First-principles data

layer of NH adsorbed on the (001) face of beta-Mo2N terminated by both molybdenum and nitrogen, cell cross-section 1.08 nm^2 | rev-vdW-DF2 (remark: not checked against measurements; the surface itself rearranges) | mean reaction energy per adsorbate for forming the adlayer from NH3(g) and H2(g), at 9.3 nm⁻² -0.06 eV | mean reaction energy per adsorbate for forming the adlayer from NH3(g) and H2(g), at 11.1 nm⁻² 0.08 eV
gas-phase reaction BiEt → Bi + Et | PBE0-D3(BJ) | r(Bi-C), leaving ligand, reactant geometry 2.271 Å | cumulative Wiberg-Mayer bond order of the leaving ligand to the remaining fragment 0.96 | relaxed stretching force constant of the bond being broken 165 N/m | q_Bader(leaving ligand) in the reactant -0.28 e | electronic dissociation energy to unrelaxed fragments 204 kJ/mol
SiH4 adsorbed on amorphous SiO2 with 4.1 F per nm², coverage 0.69 per nm², intact | RPBE-D3//r²SCAN+rVV10 (remark: not checked against measurements; one small patch, and a learned potential made the glass; the surface is metastable, as it has a lower form) | E_ad (negative values indicate attraction to the surface) -0.26 eV
α-Al2O3 (R-3c), interstitial Fe, charge +2, no free-carrier scattering, 1e20 defects/cm³, averaged over directions | HSE06 (partly with r²SCAN force constants) + T-matrix and Boltzmann transport (remark: the same calculation in r2SCAN missed its lab check on dopants that give free carriers; the defect's scattering is probably a little low) | LTC at 300 K with the defect modelled as massless and altering only the interatomic force constants 31.1 W/(m·K)
cobalt metal (P63/mmc), cleavage along a (0001) plane doped with Cd at Co sites, 4.78 Cd atoms/nm² (1 per 4 primitive surface cells), charge-neutral supercell, cleaved between atomic layers 1.98 Å apart | GGA-PBEsol (remark: not checked against measurements) | Griffith work of fracture after relaxation (both fracture surfaces together) 3.46 J/m^2
gaseous triplet CuH2I | ωB97X-D3(BJ) (remark: a species has a lower, rearranged form; a species is a high-lying triplet, not what would really form) | electric dipole moment 0.76 D
aqueous complexation reaction [Al(H2O)6]³⁺ + C2H6O7P2²⁻ = [Al(C2H6O7P2)(H2O)5]⁺ + H2O, ligand, in any protonation state: 1-hydroxyethane-1,1-diphosphonate | r²SCAN-D4/SMD//B3LYP-D4 with no outer waters (remark: the same calculation in ωB97M-V/SMD missed its lab check; the method's mean absolute error on like measurements is 8.8 log units) | log K for binding at 25 °C 22.2
indium gallium zinc oxide (P2/m), gallium–vacancy complex (Ga(Zn)–V(Zn)), Ga and Zn ordered in rows, charge 0, spin 1/2, about Cs symmetry, nucleus: Zn with 4 O at 1.96 to 2.02 Å, 4.38 Å from the atom with the most spin | DD-PBE0 on HSE06 geometries (remark: this charge is never the stable one) | C_Q(⁶⁷Zn) 6.20 MHz | Voronoi spin population of the atom 0.002 electrons